Computed values

| compound | symmetry | method | result |
|---|---|---|---|
| B2 CuZn | - | r2SCAN+rVV10 | magnetic moment per atom 0.00 μ_B/atom |
| MnSnN₂ | Pna2₁, orthorhombic | r²SCAN | maximum on-site magnetic moment 3.88 μ_B; saturation magnetic polarisation J_s 0.00 T; ferromagnetic stabilization energy relative to the lowest competing magnetic order -153 meV per magnetic atom |
| Mg₃MoB₈ | P6/mmm, hexagonal | anisotropic Eliashberg theory in r2SCAN | superconducting transition temperature from anisotropic Eliashberg theory with the r2SCAN functional 33.0 K |
| Ta5As4 | I4/m | r2SCAN+rVV10 | minimum plasma frequency over all directions 2.29 eV; largest principal value of the plasma frequency tensor 3.40 eV; plasma energy along the a direction 2.29 eV; intraband plasma frequency for b-axis polarisation 2.29 eV; ħω_p,c 3.40 eV; root-mean-square Fermi speed ⟨v_F²⟩^(1/2) 4.15 10⁵ m/s |